When Ge3C in P-4m2 is calculated with GFN1-xTB (tight binding), the density of states within about 0.4 eV of the Fermi level is 0.085 states/eV per atom, the highest zone-centre vibration of the computed cell is 440.4 cm⁻¹ and the energy of mixing from Ge and C in the Fd-3m structure is 782.8 meV/atom. When Ga replacing Si (Ga_{Si}) in E-phase TiNiSi (25% Ga) is calculated with r²SCAN, the density of states within about 0.4 eV of the Fermi level is 0.588 states/eV per atom. When Sc replacing Y (Sc_{Y}) in C14 YOs2 in P63/mmc, No. 194 (25% Sc) is calculated with GGA-PBEsol, the density of states within about 0.4 eV of the Fermi level is 0.919 states/eV per atom. We ran GFN1-xTB (tight binding) on neutral antisite Nb on the Mo sublattice (Nb_{Mo}) (site 1 of 2) in NbWMo2S8 in Pmm2, No. 25 (24-atom cell) and found that its density of states within about 0.4 eV of the Fermi level is 0.483 states/eV per atom. When O replacing N (O_{N}) (next to 1 Hf and 5 Zr) in HfZr3CN3 in I4mm, No. 107 (16.7% O) is calculated with GGA-PBE, the density of states within about 0.4 eV of the Fermi level is 0.281 states/eV per atom. We ran GFN1-xTB (tight binding) on Ti5S8 in C2/m, No. 12 (remark: doubtful: it relaxed to a cell whose proportions differ from the given one's by over 8%) and found that its density of states within about 0.4 eV of the Fermi level is 1.551 states/eV per atom. We ran GGA-PBEsol on NbMoCo4 in F-43m, No. 216 and found that its density of states within about 0.4 eV of the Fermi level is 1.671 states/eV per atom. When V substituting for Ti in TiNb2N3 in P21/m (1 in 4) is calculated with r2SCAN+D3(BJ), the density of states within about 0.4 eV of the Fermi level is 0.348 states/eV per atom.